Computed values

Ag5Au (Amm2) / r²SCAN / first-neighbor distance r(Ag–Ag): 2.89 Å / first-neighbor distance r(Au–Au): 2.90 Å
Fr2CaCl4 (I4/mmm) / r²SCAN+rVV10 / Ca–Cl nearest-neighbor distance: 2.68 Å / Fr–Cl nearest-neighbor distance: 3.50 Å
SrLaCu2 (R3m) / r²SCAN+rVV10 / first-neighbor distance r(Cu–Cu): 2.45 Å / La–Cu nearest-neighbor distance: 3.03 Å / Sr–Cu nearest-neighbor distance: 3.22 Å
IrCuZnGa (I-4m2) / r²SCAN / Cu–Zn nearest-neighbor distance: 2.64 Å / Ir–Ga nearest-neighbor distance: 2.64 Å / Ir–Zn nearest-neighbor distance: 2.64 Å
CuPO4 (Pnma) / r²SCAN / P–O nearest-neighbor distance: 1.53 Å / Cu–O nearest-neighbor distance: 1.80 Å
Zn3Ga13 (Cm) / r²SCAN / first-neighbor distance r(Ga–Ga): 2.67 Å / first-neighbor distance r(Zn–Zn): 2.69 Å / Zn–Ga nearest-neighbor distance: 2.70 Å
TiCu5Ga2 (P4/mmm) / r²SCAN / first-neighbor distance r(Cu–Cu): 2.53 Å / Cu–Ga nearest-neighbor distance: 2.53 Å / Ti–Cu nearest-neighbor distance: 2.58 Å
Rb2Y2HfS6 (C2/m) / r²SCAN+rVV10 / Hf–S nearest-neighbor distance: 2.57 Å / Y–S nearest-neighbor distance: 2.73 Å / Rb–S nearest-neighbor distance: 3.28 Å